Calculated properties

When vacancy-ordered double perovskite Cs2ZrCl6(111) grown on hexagonal ZnS(10-10) [4H polytype] is calculated with r2SCAN+rVV10 with HSE06 band edges, the hole barrier from Cs2ZrCl6 into ZnS is -2.44 eV and the electron barrier from ZnS into Cs2ZrCl6 is -0.958 eV.
When cubic Mg2Ge(111) grown on rhombohedral InGaZnO4(11-20) is calculated with r2SCAN+rVV10 with HSE06 band edges, the hole barrier from Mg2Ge into InGaZnO4 is 3.04 eV and the electron barrier from InGaZnO4 into Mg2Ge is 0.472 eV.
We ran r2SCAN+rVV10 with HSE06 band edges on rhombohedral RbYS2(10-14) grown on hexagonal MoSe2(0001) and found that its hole barrier from RbYS2 into MoSe2 is -0.0258 eV and its electron barrier from MoSe2 into RbYS2 is 1.79 eV.
When anti-K2NiF4-type Ca4P2O(001) grown on zircon-type HfSiO4(110) is calculated with r2SCAN+rVV10 with HSE06 band edges, the hole barrier from Ca4P2O into HfSiO4 is 4.40 eV and the electron barrier from HfSiO4 into Ca4P2O is -0.858 eV.
We ran r2SCAN+rVV10 with HSE06 band edges on P63mc InN(10-10) on F-43m BAs(111)B and found that its hole barrier from InN into BAs is -1.36 eV and its electron barrier from BAs into InN is -2.43 eV.
We ran r2SCAN+rVV10 with HSE06 band edges on trigonal La2O2S(0001) grown on monoclinic AlNbO4(001) and found that its hole barrier from La2O2S into AlNbO4 is 1.63 eV and its electron barrier from AlNbO4 into La2O2S is 0.596 eV.
We ran r2SCAN+rVV10 with HSE06 band edges on P-4m2 InGaSb2(100) [zincblende (110)] on I-42d SiO2(001) and found that its hole barrier from InGaSb2 into SiO2 is 4.45 eV.
When cubic SrF2(111) grown on monoclinic HfS3(001) is calculated with r2SCAN+rVV10 with HSE06 band edges, the hole barrier from SrF2 into HfS3 is -2.75 eV and the electron barrier from HfS3 into SrF2 is 4.38 eV.